Computed values

compound  case  functional  remark  result
beta-SiC  Si interstitial (Si$_{\mathrm{i}}$), total magnetization (μB): 0 for q = +4, 1 for q = +3  HISS  such values missed their lab check  vertical emission energy for recombination of a conduction band electron with the defect in charge state +4 0.70 eV; vertical excitation energy from the defect level to the CBM, initial charge state +3 0.99 eV; vertical optical emission energy, defect to valence band, charge +3 before capture 1.76 eV; vertical optical ionization energy, hole to the valence band, initial charge state +4 2.06 eV
amorphous In-Ga oxide (In:Ga = 1:2)  In atom (bonded to 6 O; 3.93 Å from the defect) at an O vacancy (charge 0; the missing O was bonded to 2 In and 1 Ga; nearest metals In at 1.6 Å, Ga at 1.8 Å, In at 2.7 Å, Ga at 3.0 Å and Ga at 3.3 Å)  r²SCAN  not checked against measurements; a learned potential made the glass; with the core hole its sign may differ  initial-state ΔBE(In 1s) vs. the In mean in the defect-free film -0.47 eV; In 1s binding energy shift in the initial-state approximation, relative to the same atom without the defect 0.02 eV
amorphous In-Zn-O with In:Zn = 1:5  Zn atom (bonded to 4 O; 3.97 Å from the defect) at interstitial H (charge -1; as H on metal; nearest metals Zn at 1.7 Å, Zn at 1.7 Å, Zn at 1.9 Å, Zn at 3.1 Å and Zn at 3.2 Å)  r²SCAN  not checked against measurements; a learned potential made the glass; usually not the lowest form at this charge; without the cell's charged background, about 0.2 eV higher per unit of positive charge; with the core hole its sign may differ  initial-state ΔBE(Zn 1s) vs. the Zn mean in the defect-free film 0.21 eV; Zn 1s binding energy shift in the initial-state approximation, relative to the same atom without the defect 0.23 eV
one I-for-Sc substitution 2.6 Å deep in ScSi(010) with Sc termination  lattice constants c < a < b  rev-vdW-DF2  this method missed its lab check on pure metals  substitution energy of I for Sc (I referenced to gas-phase HI minus ½ H$_2$, Sc to solid Sc) 3.75 eV